Computed values

Task: estimate the GGA-PBEsol result for an atomic P adsorbate on the (111)-oriented surface of cubic copper (Fm3̄m) (vicinal (332) face without reconstruction, 11.7 Å terraces separated by close-packed B ledges (triangular microfacets), one P per 7.6 Å of ledge, occupying an hcp hollow at the centre of the terrace and bonding to 3 terrace Cu).
Answer: height h above the ideal (unrelaxed) terrace 1.57 Å and shortest P-Cu interatomic distance 2.20 Å